Computed values

Formula; Symmetry; Case; Functional; Remark; Result
α-cristobalite SiO2(101) with 4.9 single silanols per nm²; -; "reaction Zn-O-H* + SiH3(NiPr2) → Zn-O-SiH3* + HNiPr2 (next cycle's ligand exchange; following O-H* + ZnMe2 → O-ZnMe* + CH4 and then O-ZnMe* + H2O → O-Zn(OH)* + CH4; the grafted Zn is bonded to one O and one OH of the surface), 1.63 nm² cell"; transition-state theory on r2SCAN+rVV10; "this method missed its lab check on barriers; a barrierless path may exist; a lower path may exist; the reference surface relaxed to a lower form"; "log10(k/s⁻¹) from the adsorbed state at 100 °C 5.1; log10(k/s⁻¹) from the adsorbed state at 200 °C 6.7; log10(k/s⁻¹) from the adsorbed state at 300 °C 7.7; log10(k/s⁻¹) from the adsorbed state at 400 °C 8.4"
SiMe3Cl adsorbed on bare monoclinic ZrO2(001); -; coverage 0.93 × 10¹⁴ cm⁻², molecular state; ωB97M-V//r2SCAN+rVV10; "not checked against measurements; the surface is metastable, as it has a lower form; at best metastable, as a reacted form is lower in r2SCAN+rVV10; a bond of the surface opens"; binding energy to the surface (negative if bound) -1.40 eV
Mn substituting for Ru at the Σ9 (221)[1-10] symmetric tilt grain boundary in CsCl-type RuAl; -; 1 solute atom per 0.80 nm²; RPBE; not checked against measurements; min E_seg vs. substitutional solute in bulk RuAl (E_seg < 0: segregation favored) -0.31 eV
H2 adsorbed on Al/Ir-terminated IrAl(110) precovered with 2.9 N(CH3)2 per nm²; -; 1.02 nm² cell; optB88-vdW//rev-vdW-DF2; the same calculation in rev-vdW-DF2 missed its lab check on clean surfaces; ΔE_ads (negative for stable adsorption) -0.10 eV
monolayer of WSe2; -; one impact of a neutral 25 eV Ar atom, incident along the normal, aimed at a point 0.1 Å from the highest W atom, on a line that passes 1.84 Å from Se at the top and 1.87 Å from Se at the top, slab at 0 K, at the moment of the greatest force on the projectile; RPBE on r2SCAN geometries; "not checked against measurements; one trajectory, not a mean"; potential energy referenced to the undisturbed surface and a distant projectile 17.77 eV
substitutional C on the Si site near the SiO2/4H-SiC(11-20) interface; -; 2.1 Å into the amorphous SiO2 from interface 2, at a site bonded to 4 O, Fermi level at the VBM of 4H-SiC, against graphite and Si; r²SCAN; "one site in one model; not converged with the cell's size; not checked against measurements"; formation energy (q = +2) 6.77 eV
wurtzite AlN; P63mc; Ge on Al's site next to Si on Al's site, charge +1, spin 1/2, about Cs symmetry, nucleus: N with 3 Al at 1.87 to 1.91 Å and 1 Ge at 1.96 Å, 1.96 Å from the atom with the most spin; HSE06; this charge is never the stable one; "smallest-magnitude principal value of the ¹⁴N hyperfine tensor 54.3 MHz; nitrogen-14 hyperfine interaction tensor eigenvalue with the middle absolute value 54.6 MHz; largest-magnitude principal value of the ¹⁴N hyperfine tensor 74.3 MHz; core-polarization contribution to the ¹⁴N isotropic hyperfine coupling constant -5.63 MHz"
the aqueous reaction H2O + Si(OH)3(CH2SiF3) → Si(OH)3(CH3) + SiF3(OH); -; undissociated molecules at 1 mol/L in pure water, no explicit solvent; LC-ωPBE-D3(BJ)/SMD//B3LYP-D4; checked against only a few measurements; G(products) − G(reactants) at 25 °C -77.4 kJ/mol
tantalum nitride TaN; P-62m; potassium substituting for tantalum (KTa), lowest-energy inequivalent site; optB86b-vdW on r2SCAN geometries; "not checked against measurements; may not be converged with the cell's size"; K impurity formation energy, referenced to bulk K and bulk Ta 4.84 eV
solid Fe(C8H13SeSi)(C5H5) (C8H13SeSi has SMILES C[Si](C)(C)[Se]c1ccc[cH-]1); -; molecular crystal, space group Pnma, 4 formula units per primitive cell; r2SCAN+rVV10//rev-vdW-DF2; the same calculation in rev-vdW-DF2 missed its lab check on differences between like compounds; "static-lattice sublimation energy 114.3 kJ/mol; enthalpy change on sublimation at 298 K 109.3 kJ/mol"
Mo(211) surface carrying 12.4 adsorbed nitrogen atoms per nm², with no termination before adsorption; -; reaction 1/2 N2(g) → N(surface), cell area 0.97 nm²; r2SCAN+rVV10; "this method missed its lab check; a rebuilt layer, which a real surface needn't reach; r2SCAN+rVV10's magnetism here may be an artefact"; "cumulative average reaction energy up to this coverage, starting from zero -1.59 eV; mean reaction energy between 8.3 nm⁻² and this coverage -1.38 eV"
Sb_2 on unpassivated Si(100) p(2×2) (buckled-dimer reconstruction); -; lowest-energy isomer identified, without surface reaction; GGA-PBEsol; the same calculation in r2SCAN+rVV10 missed its lab check; cohesive energy per atom of the adsorbed cluster, including its bonding to the surface, vs. free atoms (positive = bound) 3.95 eV